Calculated properties

According to r²SCAN on HSE06 geometries, gold replacing gallium (AuGa) in InGaZnO4 (P2/m, no. 10) (Ga and Zn ordered in rows, charge -1, spin 1/2, about Cs symmetry, nucleus: Zn with 5 O at 1.99 to 2.12 Å, 3.13 Å from the atom with the most spin, mean of 2 alike) has a quadrupole coupling eQVzz/h of ⁶⁷Zn of -11.5 MHz and a net spin on the atom (in its Voronoi cell) of -0.001 electrons.

According to r²SCAN on HSE06 geometries, silver replacing zinc neighboring magnesium replacing zinc (AgZn–MgZn) in ZnO (charge +1, spin 1, about C1 symmetry, nucleus: Zn with 4 O at 1.95 to 2.03 Å, 3.31 Å from the atom with the most spin) has a quadrupole coupling eQVzz/h of ⁶⁷Zn of 11.3 MHz and a net spin on the atom (in its Voronoi cell) of 0.006 electrons.

According to r²SCAN on HSE06 geometries, iron replacing gallium neighboring zinc replacing gallium (FeGa–ZnGa) in GaN (charge 0, spin 2, about C1 symmetry, nucleus: Zn with 4 N at 1.99 to 2.13 Å, part of the defect, 3.19 Å from the atom with the most spin) has a quadrupole coupling eQVzz/h of ⁶⁷Zn of 23.9 MHz and a net spin on the atom (in its Voronoi cell) of -0.007 electrons.

According to HSE06, S on N's site next to Zn on Al's site in wurtzite AlN (P63mc) (charge +1, spin 1/2, about Cs symmetry, nucleus: Zn with 3 N at 1.91 to 2.14 Å and 1 S at 2.23 Å, part of the defect, 2.14 Å from the atom with the most spin) (remark: the sign means little, as η is near 1) has a quadrupole coupling eQVzz/h of ⁶⁷Zn of -45.0 MHz and a field-gradient asymmetry η of 0.95.

At the PBEsol on HSE06 geometries level, titanium replacing gallium neighboring zinc replacing gallium (TiGa–ZnGa) in monoclinic Ga2O3 (charge +1, spin 1/2, on the Ga site with 4 O at a mean 1.84 Å and the Ga site with 6 O at a mean 2.00 Å, about C1 symmetry, nucleus: Zn with 4 O at 1.90 to 1.99 Å, part of the defect, 1.99 Å from the atom with the most spin) shows a quadrupole coupling eQVzz/h of ⁶⁷Zn of 18.8 MHz and a net spin on the atom (in its Voronoi cell) of 0.012 electrons.

At the DD-PBE0 on HSE06 geometries level, nitrogen replacing oxygen neighboring zinc replacing tin (NO–ZnSn) in cassiterite (SnO2) (charge -2, spin 1/2, about C2v symmetry, nucleus: Zn with 1 N at 2.06 Å and 5 O at 2.06 to 2.14 Å, part of the defect, 2.06 Å from the atom with the most spin) (remark: the sign means little, as η is near 1) shows a quadrupole coupling eQVzz/h of ⁶⁷Zn of 15.3 MHz.